Computed values

Formula  Space group  Method  Result
BaCa2Rh  Cmcm, #63  r2SCAN  imaginary part of the interband dielectric function at 3 eV 7.5; imaginary part of the interband dielectric function at 5 eV 2.6
Y2PdGa10  I4/mmm  r2SCAN  principal component of the electric field gradient at the yttrium site 2.20 ×10²¹ V/m²; Y-site field-gradient asymmetry parameter 0.00; principal component of the electric field gradient at the palladium site 1.93 ×10²¹ V/m²; Pd-site field-gradient asymmetry parameter 0.00; magnitude of the Pd quadrupole coupling constant 30.8 MHz; highest NQR transition frequency for Pd 9.24 MHz